Calculated properties

Crystal; Space group; Theory; Remark; Result; experiment
tetragonal Na2HgSnS4; I-4; DFT-r2SCAN; -; "mean electronic relative permittivity 4.590; long-wavelength refractive index (mean over directions) 2.143"; -
hexagonal SiO2 (silica); P6_322; DFT-r2SCAN; doubtful: the cells may differ in a second way, such as a distortion that only some of them made, so their differences needn't come from the stated change; mean electronic relative permittivity 2.088; SiO2 (α-quartz, P3121): electronic permittivity 2.4